K4U5O15(TeO3)2 (P-1) | r²SCAN shifted to the HSE06 gap + spin-orbit coupling | direct-transition absorption onset at α = 1 × 10⁴ cm⁻¹ 3.52 eV | calculated optical absorption onset relative to E$_g$ 0.11 eV | direct-transition absorption onset at α = 10 × 10⁴ cm⁻¹ 4.28 eV | α at 589 nm (direct transitions only) 0.00 per μm | limiting efficiency of a 0.5-micrometre-thick solar cell based on the direct absorption spectrum 1.1 %
tetragonal Sr$_3$Fe$_2$O$_5$Cl$_2$ (#139) | r²SCAN+U shifted to the HSE06 gap | direct-transition absorption onset at α = 1 × 10⁴ cm⁻¹ 3.85 eV | calculated optical absorption onset relative to E$_g$ 0.19 eV | direct-transition absorption onset at α = 10 × 10⁴ cm⁻¹ 3.99 eV | α at 589 nm (direct transitions only) 0.00 per μm | limiting efficiency of a 0.5-micrometre-thick solar cell based on the direct absorption spectrum 0.2 %
monoclinic K$_3$EuV$_2$O$_8$ (#11) | r²SCAN shifted to the HSE06 gap | direct-transition absorption onset at α = 1 × 10⁴ cm⁻¹ 3.38 eV | calculated optical absorption onset relative to E$_g$ 0.16 eV | direct-transition absorption onset at α = 10 × 10⁴ cm⁻¹ 6.67 eV | α at 589 nm (direct transitions only) 0.00 per μm | limiting efficiency of a 0.5-micrometre-thick solar cell based on the direct absorption spectrum 1.8 %
trigonal Rb$_3$Ca$_2$PbF$_9$ (#164) | r²SCAN shifted to the HSE06 gap | direct-transition absorption onset at α = 1 × 10⁴ cm⁻¹ 6.50 eV | calculated optical absorption onset relative to E$_g$ 0.09 eV | direct-transition absorption onset at α = 10 × 10⁴ cm⁻¹ 6.55 eV | α at 589 nm (direct transitions only) 0.00 per μm | limiting efficiency of a 0.5-micrometre-thick solar cell based on the direct absorption spectrum 0.0 %
triclinic C$_{12}$H$_{13}$N$_3$O$_5$ (#2) | r²SCAN+rVV10 shifted to the HSE06 gap | direct-transition absorption onset at α = 1 × 10⁴ cm⁻¹ 4.10 eV | calculated optical absorption onset relative to E$_g$ 0.00 eV | direct-transition absorption onset at α = 10 × 10⁴ cm⁻¹ 4.11 eV | α at 589 nm (direct transitions only) 0.00 per μm | limiting efficiency of a 0.5-micrometre-thick solar cell based on the direct absorption spectrum 0.0 %
KTP-type RbSc(AsO$_4$)F | r²SCAN shifted to the HSE06 gap | direct-transition absorption onset at α = 1 × 10⁴ cm⁻¹ 6.57 eV | calculated optical absorption onset relative to E$_g$ 0.28 eV | direct-transition absorption onset at α = 10 × 10⁴ cm⁻¹ 7.03 eV | α at 589 nm (direct transitions only) 0.00 per μm | limiting efficiency of a 0.5-micrometre-thick solar cell based on the direct absorption spectrum 0.0 %
monoclinic CsCeCl$_5$ (#15) | r²SCAN+rVV10 shifted to the HSE06 gap | direct-transition absorption onset at α = 1 × 10⁴ cm⁻¹ 3.00 eV | calculated optical absorption onset relative to E$_g$ 0.08 eV | direct-transition absorption onset at α = 10 × 10⁴ cm⁻¹ 3.25 eV | α at 589 nm (direct transitions only) 0.00 per μm | limiting efficiency of a 0.5-micrometre-thick solar cell based on the direct absorption spectrum 4.6 %
tetragonal KCoO$_2$ (#122) | r²SCAN+U shifted to the HSE06 gap | direct-transition absorption onset at α = 1 × 10⁴ cm⁻¹ 2.78 eV | calculated optical absorption onset relative to E$_g$ 0.01 eV | direct-transition absorption onset at α = 10 × 10⁴ cm⁻¹ 3.09 eV | α at 589 nm (direct transitions only) 0.00 per μm | limiting efficiency of a 0.5-micrometre-thick solar cell based on the direct absorption spectrum 6.8 %
tetragonal ZrTiSnO$_6$ (#102) | r²SCAN shifted to the HSE06 gap | direct-transition absorption onset at α = 1 × 10⁴ cm⁻¹ 4.47 eV | calculated optical absorption onset relative to E$_g$ 0.77 eV | direct-transition absorption onset at α = 10 × 10⁴ cm⁻¹ 4.86 eV | α at 589 nm (direct transitions only) 0.00 per μm | limiting efficiency of a 0.5-micrometre-thick solar cell based on the direct absorption spectrum 0.0 %
triclinic C$_{11}$H$_{13}$N$_2$O$_2$PS (#2) | r²SCAN+rVV10 shifted to the HSE06 gap | direct-transition absorption onset at α = 1 × 10⁴ cm⁻¹ 4.04 eV | calculated optical absorption onset relative to E$_g$ 0.01 eV | direct-transition absorption onset at α = 10 × 10⁴ cm⁻¹ 4.11 eV | α at 589 nm (direct transitions only) 0.00 per μm | limiting efficiency of a 0.5-micrometre-thick solar cell based on the direct absorption spectrum 0.0 %
Na2Cu2Si4O11 (P-1) | r²SCAN shifted to the HSE06 gap | direct-transition absorption onset at α = 1 × 10⁴ cm⁻¹ 4.65 eV | calculated optical absorption onset relative to E$_g$ 0.21 eV | direct-transition absorption onset at α = 10 × 10⁴ cm⁻¹ 4.66 eV | α at 589 nm (direct transitions only) 0.00 per μm | limiting efficiency of a 0.5-micrometre-thick solar cell based on the direct absorption spectrum 0.0 %
trigonal Sr$_3$HfGe$_2$O$_9$ (#164) | r²SCAN shifted to the HSE06 gap | direct-transition absorption onset at α = 1 × 10⁴ cm⁻¹ 4.76 eV | calculated optical absorption onset relative to E$_g$ 0.49 eV | direct-transition absorption onset at α = 10 × 10⁴ cm⁻¹ 5.88 eV | α at 589 nm (direct transitions only) 0.00 per μm | limiting efficiency of a 0.5-micrometre-thick solar cell based on the direct absorption spectrum 0.0 %
NaPbGaF6 (P312) | r²SCAN shifted to the HSE06 gap | direct-transition absorption onset at α = 1 × 10⁴ cm⁻¹ 6.51 eV | calculated optical absorption onset relative to E$_g$ 0.26 eV | direct-transition absorption onset at α = 10 × 10⁴ cm⁻¹ 6.74 eV | α at 589 nm (direct transitions only) 0.00 per μm | limiting efficiency of a 0.5-micrometre-thick solar cell based on the direct absorption spectrum 0.0 %
monoclinic SrMn(AsO$_4$)$_2$ (#12) | r²SCAN+U shifted to the HSE06 gap | direct-transition absorption onset at α = 1 × 10⁴ cm⁻¹ 3.77 eV | calculated optical absorption onset relative to E$_g$ 0.30 eV | direct-transition absorption onset at α = 10 × 10⁴ cm⁻¹ 4.03 eV | α at 589 nm (direct transitions only) 0.00 per μm | limiting efficiency of a 0.5-micrometre-thick solar cell based on the direct absorption spectrum 0.5 %
monoclinic Cs$_2$BeS$_2$ (#14) | r²SCAN+rVV10 shifted to the HSE06 gap | direct-transition absorption onset at α = 1 × 10⁴ cm⁻¹ 4.19 eV | calculated optical absorption onset relative to E$_g$ 0.35 eV | direct-transition absorption onset at α = 10 × 10⁴ cm⁻¹ 4.67 eV | α at 589 nm (direct transitions only) 0.00 per μm | limiting efficiency of a 0.5-micrometre-thick solar cell based on the direct absorption spectrum 0.0 %
orthorhombic cesium aluminum hydride (#62) | r²SCAN shifted to the HSE06 gap | direct-transition absorption onset at α = 1 × 10⁴ cm⁻¹ 6.25 eV | calculated optical absorption onset relative to E$_g$ 0.04 eV | direct-transition absorption onset at α = 10 × 10⁴ cm⁻¹ 6.34 eV | α at 589 nm (direct transitions only) 0.00 per μm | limiting efficiency of a 0.5-micrometre-thick solar cell based on the direct absorption spectrum 0.0 %